DFT results

CsRhO2 in P6_3/mmc by r²SCAN → magnetic moment per atom 0.00 μB/atom
NaAl3 in P6_3/mmc by r²SCAN → D_calc 2.14 g/cm^3, formation energy with respect to competing phases 48 meV/atom, cohesive energy per atom 2.92 eV/atom, total density of states (TDOS) at E_F 0.41 per eV per atom
MgNiIn4Al4F30 in P-1 by r2SCAN+rVV10 → calculated energy gap 1.78 eV
YBiAl2O6 in P2_1/m by r²SCAN → bulk modulus B_0 199 GPa
TiTaO4 in P2_1 by SCAN (remark: the magnetic order is undecided) → magnetic moment per atom 0.17 μB/atom
CoV3N4 in P63/mmc by r²SCAN → D_calc 6.54 g/cm^3, formation energy with respect to competing phases 40 meV/atom, cohesive energy per atom 5.72 eV/atom, total density of states (TDOS) at E_F 0.18 per eV per atom
SrCu2Si in Cmcm by r2SCAN, from the Fermi surface → mean plasma energy ħω_p 5.05 eV
Pb8Ti15TcO39N (010) surface in Cm by r²SCAN (remark: perhaps lowered by a distortion) → surface energy γ 1.23 J m⁻²
YCoO3 in P2_1/m by r2SCAN+U → rigidity modulus 69 GPa, elastic modulus (E) 182 GPa
Rb4SiO4 in I-4 by r2SCANh → magnetic moment per atom 0.00 μB/atom
Al15GeTe8S16 in Cm by r2SCAN+rVV10 → formation enthalpy -0.95 eV/atom
PbNb2O6 in R3m by GGA-PBEsol → atomic volume 14.0 Å3/atom
IrGe2 in P2/m by r²SCAN → magnetic moment per atom 0.00 μB/atom
RbLi2Bi2SbSe3S3 in C2/m by r2SCAN+rVV10 → calculated energy gap 1.43 eV
NaNbTe2 in P-6m2, temperature: 300, doping: 20 by r²SCAN → n-type Fermi surface complexity factor N_v*K* at 10²⁰ cm⁻³ and 300 K 5.8, ratio of the maximum n-type power factor along the best axis to the worst-axis power factor at the same carrier concentration and 300 K 1.8, N_v*K* for holes (p = 10²⁰ cm⁻³, T = 300 K) 2.1, peak σS² along the most favourable axis relative to σS² along the least favourable axis at equal p-type doping (300 K) 1.3
B2AsP in P3m1 by r2SCAN+rVV10 → calculated energy gap 1.17 eV